{"compound": "hydroxylated monoclinic HfO2(-111) with terminal and bridging OH densities of 2.3 and 2.3 nm⁻² respectively", "system": "band of the O-H stretch of hydrogen-bonded OH bonded to two Hf (one mode per cell) at the reacting site after the step OH* + MeSO3H → O3SMe* + H2O, 1.3 nm² cell", "method": "PBEsol", "remark": "not checked against measurements; the product may have lower forms", "infrared intensity (per cell, field normal to the surface) [km/mol]": 100}
{"compound": "amorphous In-Ga-Zn-O (In:Ga:Zn = 3:2:1)", "system": "Ga atom (bonded to 4 O; 3.36 Å from the defect) at an O vacancy (charge +2; the missing O was bonded to 3 In; nearest metals In at 2.0 Å, In at 2.3 Å, In at 2.4 Å, Ga at 3.1 Å and Ga at 3.4 Å)", "method": "HSE06 on r2SCAN geometries", "remark": "such values missed their lab check; a learned potential made the glass; the sign means little, as η is near 1", "quadrupole coupling C_Q of ⁷¹Ga [MHz]": 9.8}
{"compound": "Br-terminated Ge(100)-(2×1), one Br per dimer atom", "system": "etch step (*Ge)2(*GeBr)GeBr + Cl(g) → (*Ge)2GeBrCl + *GeBr• (Cl• breaking the Ge-Ge dimer bond), 1.28 nm² cell", "method": "HSE06-D3(BJ)//r2SCAN+rVV10", "remark": "not checked against measurements; without the halogen atom's spin-orbit coupling", "adsorption energy before reaction (negative if bound) [eV]": -0.41, "reaction energy (from the separated reactants to the product) [eV]": -1.31, "reaction energy (from the separated reactants to the product, at the best site found) [eV]": -1.39}
{"compound": "SiH(CH3)3 coadsorbed with acac on Mo(110) (acac preadsorbed at 2.3 nm⁻²)", "system": "1.75 nm² cell, acac: acetylacetonate", "method": "RPBE//rev-vdW-DF2", "remark": "the same calculation in rev-vdW-DF2 missed its lab check on clean surfaces; an adsorbed state may be short-lived; it may split as it lands; the layer has a lower arrangement that the search missed; the clean surface's cell may differ in width", "change in adsorption energy from the clean surface (positive if weaker) [eV]": -0.13}
{"compound": "TiF3 on the Si/Ti-terminated (0001) surface of Ti5Si3", "method": "detailed balance with unit sticking on r2SCAN+rVV10//rev-vdW-DF2", "remark": "the same calculation in rev-vdW-DF2 missed its lab check on binding energies; run without spin, with rev-vdW-DF2's change with spin added; the program warned about an electronic state", "log10 of the desorption rate constant in s⁻¹ (200 °C)": -21.4, "log10 of the desorption rate constant in s⁻¹ (300 °C)": -14.5, "log10 of the desorption rate constant in s⁻¹ (400 °C)": -9.7}
{"compound": "amorphous In-Ga-Zn-O (In:Ga:Zn = 5:1:6)", "system": "O atom (bonded to 1 In, 1 Ga and 1 Zn at 1.80 to 2.07 Å), defect-free, quenched sample 7", "method": "r2SCAN with semicore states", "remark": "such values missed their lab check; a learned potential made the glass", "quadrupole coupling C_Q of ¹⁷O [MHz]": 4.95}
{"compound": "Co substituting for Ni at the Σ5 (210)[001] symmetric tilt grain boundary in CsCl-type NiAl", "system": "one solute atom per 0.73 nm²", "method": "r2SCAN", "remark": "not checked against measurements; the host has moments that may be an artifact", "Rice-Wang change in the work of separation per solute atom (negative if embrittling) (solute at its most stable site on either fracture surface) [eV]": -0.06, "change in the work of separation per area (solute at its most stable site on either fracture surface) [J/m²]": -0.01, "free-surface segregation energy from a substitutional site in bulk NiAl (negative if bound) (solute at its most stable site on either fracture surface) [eV]": -0.04}
{"compound": "[Ce(C8H4O4)(H2O)8]⁺ cation in water", "system": "tricapped trigonal prismatic, doublet, ligand bound by 1 carboxyl O; ligand, in any protonation state: phthalate", "method": "ωB97M-V/SMD//B3LYP-D4 with 12 explicit outer waters", "total intrinsic atomic orbital charge on the outer waters [e]": 0.18}
{"compound": "a-SiO2 (1.4 free OH nm⁻²)", "system": "etch step (*O)3SiF + HF(g) + NH3(g) → (*O)2SiF2 + *OH + NH3(g) (HF breaking the Si-O back bond, with NH3 as the proton's relay), at the Si that starts bonded to F at 1.58, O at 1.62, O at 1.64 and O at 1.66 Å, whose 1.66 Å bond breaks, 1.45 nm² cell", "method": "r2SCAN+rVV10", "remark": "one patch of a glass that a learned potential made; one site of one small amorphous model; the surface is metastable, as it has a lower form", "highest occupied level of the slab (before the step, relative to vacuum) [eV]": -8.06, "lowest unoccupied level of the slab (before the step, relative to vacuum) [eV]": -2.29}
{"compound": "amorphous In-Ga-Zn-O (In:Ga:Zn = 1:4:1)", "system": "Ga atom (neighbours O at 1.83, 1.85, 1.87 and 1.91 Å; nearest metal Ga at 3.19 Å; 2.42 Å from the defect) at interstitial H (charge +1; as a hydroxyl; nearest metals Ga at 2.3 Å, Zn at 2.3 Å, Ga at 2.4 Å, Ga at 2.5 Å and In at 2.8 Å)", "method": "r2SCAN", "remark": "not checked against measurements; a learned potential made the glass; without the cell's charged background, about 0.2 eV higher per unit of positive charge; with the core hole its sign may differ", "initial-state Ga 1s binding-energy shift (relative to its element's mean in the defect-free film) [eV]": 0.48, "initial-state Ga 1s binding-energy shift (relative to the same atom without the defect) [eV]": 0.52}
{"compound": "zinc-blende gallium monoarsenide", "space_group": "F-43m", "system": "C–vacancy defect pair (CAs–VAs), charge 0, C1 symmetry, local vibrational mode: the highest of 3, mainly a stretch of Ga-C", "method": "HSE06 at r2SCAN's lattice", "harmonic wavenumber (64-site cell, one k-point) [cm-1]": 638}
{"compound": "free-standing (001) slab of monoclinic (P21/c) ZrO2 with 6 cation layers", "system": "2×1 cell, bare, doped with 1 Ce for Zr per 54 Å² cell, dopants in the outermost cation layer", "method": "r2SCAN+rVV10", "remark": "this method missed its lab check", "segregation energy from the film's middle (negative if favorable) [eV per Ce]": -0.792}